Simulation summary

At the rev-vdW-DF2//r2SCAN+rVV10 level, the reaction Mo(CO)6 → Mo(CO)5* + CO on amorphous HfO2 with 6.7 F per nm² (1.19 nm² cell) (remark: r2SCAN+rVV10 missed its lab check on barriers; one patch of a glass that a learned potential made; the slab has a lower form) shows a TS energy relative to separated reactants of 0.74 eV.

At the rev-vdW-DF2//r2SCAN+rVV10 level, the reaction Ru(acac)2(CO)2 → Ru(acac)(CO)2* + acac* (Ru(acac)2(CO)2 = bis(acetylacetonato)dicarbonylruthenium) on clean TiN (100) facet (lateral cell area: 1.78 nm²) (remark: r2SCAN+rVV10 missed its lab check on barriers; from a constrained structure, not a true saddle) shows a TS energy relative to separated reactants of 0.43 eV.